First-principles data

hexagonal PdSmZn in P-62m, hexagonal
functional: PBEsol
volume: 19.9 A^3/atom

cubic O5PbSr3 in P-43m, cubic
functional: B3LYP
calculated E_gap: 2.03 eV

tetragonal In3N8Sc5 in P4mm, tetragonal
functional: r²SCAN+D3(BJ)-ATM
formation energy from the elements: -1.38 eV/atom

PtS2Se2Ta, 2D sheet
functional: r2SCAN
DOS within ~0.4 eV of EF: 0.487 states/eV per atom